Task: estimate the r²SCAN result for an O atom (bonded to 2 In and 2 Zn; 3.15 Å from the defect) at an O vacancy (charge +2; the missing O was bonded to 3 In and 1 Zn; nearest metals In at 2.2 Å, In at 2.4 Å, Zn at 2.5 Å, In at 2.5 Å and Zn at 3.1 Å) in amorphous InGaZnO4 (remark: not checked against measurements; a learned potential made the glass; without the cell's charged background, about 0.2 eV higher per unit of positive charge; with the core hole its sign may differ).
Answer: initial-state oxygen 1s core-electron binding energy minus its mean value in the film without defects 0.37 eV and initial-state oxygen 1s core-electron binding energy minus that of the same atom without the defect 0.45 eV